Calculated properties

Calculations on the reaction Ru(chd)* → Ru* + chd* on Ru(0001) precovered with 1.9 C6H6 per nm² (1.59 nm² cell, chd: 1,3-cyclohexadiene) with optB88-vdW//rev-vdW-DF2 (remark: the same calculation in rev-vdW-DF2 missed its lab check on clean surfaces' barriers; the saddle is mainly another motion than the bond's breaking; the clean surface's cell may differ in width) yield an energy of the transition state less that on the clean surface, both relative to the gas of 2.17 eV.
With r²SCAN+rVV10//rev-vdW-DF2, we obtain for boron-assisted abstraction MoO2F2* + B* → MoO2F* + BF* on Mo(110) precovered with 23.2 B per nm² (periodic surface cell of 1.12 square nanometres) (remark: the same calculation in rev-vdW-DF2 missed its lab check on clean surfaces' barriers; it binds differently on the clean surface) an energy of the transition state less that on the clean surface, both relative to the gas of 3.33 eV.
Calculations on the reaction HCl* + O* → OH* + Cl* on Ni/Si-terminated NiSi(111) precovered with 10.4 O per nm² (periodic surface cell of 1.16 square nanometres) with rev-vdW-DF2 (remark: this method missed its lab check on clean surfaces' barriers; the layer has a lower arrangement that the search missed; the surface itself rearranges; the layer rearranges into a higher form than its reference, and a lower one may exist; the search may have missed a lower arrangement of the layer; may include a further rebuilding of the surface; it binds differently on the clean surface; the top lies below the separated reactants or products) yield an energy of the transition state less that on the clean surface, both relative to the gas of -0.38 eV.
Calculations on the reaction SiHF* → SiH* + F* on Si-terminated C54-TiSi2(111) precovered with 17.6 Si per nm² (1.36 nm² cell) with r²SCAN+rVV10//rev-vdW-DF2 (remark: the same calculation in rev-vdW-DF2 missed its lab check on clean surfaces' barriers; the layer has a lower arrangement that the search missed; the surface itself rearranges; the layer rearranges into a lower form than its reference; the search may have missed a lower arrangement of the layer) yield an energy of the transition state less that on the clean surface, both relative to the gas of -0.18 eV.
Calculations on the decomposition of adsorbed MoOCl4 to adsorbed MoCl4 and adsorbed O on silicon-terminated tetragonal MoSi2(112) with 12.1 preadsorbed oxygen atoms per square nanometer (periodic surface cell of 1.24 square nanometres) with rev-vdW-DF2 (remark: this method missed its lab check on clean surfaces' barriers; the layer has a lower arrangement that the search missed; the barrier may be too high, as the path starts above the reactants' lowest state; the surface itself rearranges; may include a further rebuilding of the surface; it binds differently on the clean surface; the clean surface's value is doubtful) yield an energy of the transition state less that on the clean surface, both relative to the gas of 3.39 eV.
With rev-vdW-DF2, we obtain for the reaction OH* → H* + O* on Co/Si-terminated CoSi(100) precovered with 15.4 Si per nm² (periodic surface cell of 1.17 square nanometres) (remark: this method missed its lab check on clean surfaces' barriers; the barrier may be too high, as the path starts above the reactants' lowest state; the surface itself rearranges) an energy of the transition state less that on the clean surface, both relative to the gas of -0.35 eV.
Calculations on the elementary step CH3C(O)O* → CH2C(O)O* + H* on O-covered Ir(111) with 9.7 preadsorbed O atoms per nm² (periodic surface cell of 1.03 square nanometres) with rev-vdW-DF2 (remark: this method missed its lab check on clean surfaces' barriers; the barrier may be too high, as the path starts above the reactants' lowest state; the layer rearranges into a higher form than its reference, and a lower one may exist; the search may have missed a lower arrangement of the layer) yield an energy of the transition state less that on the clean surface, both relative to the gas of 1.41 eV.
Calculations on the reaction Cu(acac)2* → Cu(acac)* + acac* on Al-terminated θ-CuAl2(001) precovered with 5.5 C2H5 per nm² (1.83 nm² cell, acac: acetylacetonate) with rev-vdW-DF2 (remark: this method missed its lab check on clean surfaces' barriers; the surface itself rearranges; the layer rearranges into a higher form than its reference, and a lower one may exist; getting through the layer probably has a higher barrier; it binds differently on the clean surface; the clean surface's value is doubtful) yield an energy of the transition state less that on the clean surface, both relative to the gas of 3.40 eV.